{"formula": "single B atom inserted into amorphous Ru50Ta50", "case": "in one cell, at the most stable site, with nearby atoms Ru 2.11, Ru 2.14, Ru 2.19, Ru 2.31, Ta 2.37, Ta 2.46, Ta 2.55, Ta 2.80 Å away", "xc": "r²SCAN", "remark": "a learned potential made the glass", "ω_min of the three B vibrational modes in the frozen-host approximation [1/cm]": 441, "ν_2 of B (fixed host, ν_1 ≤ ν_2 ≤ ν_3) [1/cm]": 472, "B vibrational frequency (frozen host, highest of three modes) [1/cm]": 627}
{"formula": "a shorted capacitor of polar (Pca21) Hf0.5Zr0.5O2 (001) between Ti-ended TiN(111) electrodes", "case": "8 cation planes thick, ordered alloy, rock-salt TiN strained to fit the film, abrupt single-domain model, polarization counted from cubic fluorite, with W in place of all the outermost cations and 1 O added for each outermost cation at its top interface, polarized away from the top interface", "xc": "PBEsol on r2SCAN+rVV10 geometries", "remark": "the same calculation in HSE06 missed its lab check; the film became distorted at an interface", "E_C − E_F at the interface that the polarisation points away from [eV]": 1.94, "Φ_n (P pointing toward the interface) [eV]": 0.27, "hole barrier height for polarization directed away from the interface [eV]": 2.09, "Φ_p (P pointing toward the interface) [eV]": 3.76}
{"formula": "RhAl", "sg": "Pm-3m", "case": "in shear on (110) along [001], other stresses relaxed", "xc": "r²SCAN", "elastic strain energy per atom at a shear strain of 1.4% [meV/atom]": 1.0, "elastic strain energy per atom at a shear strain of 3.5% [meV/atom]": 6.1, "elastic strain energy per atom at a shear strain of 7% [meV/atom]": 24.1, "elastic strain energy per atom at a shear strain of 10.5% [meV/atom]": 52.2, "elastic strain energy per atom at a shear strain of 14% [meV/atom]": 89.0, "elastic strain energy per atom at a shear strain of 17.5% [meV/atom]": 132.1}
{"formula": "Pb-for-Te substitution in a freestanding 2H-phase MoTe2 monolayer", "xc": "r2SCAN+rVV10", "remark": "such values missed their lab check", "ε(1-/2-) − E_v [eV]": 1.51, "E_c − ε(1-/2-) [eV]": -0.33, "charge-state transition energy E(-1/-2) on the absolute vacuum scale [eV]": -3.57}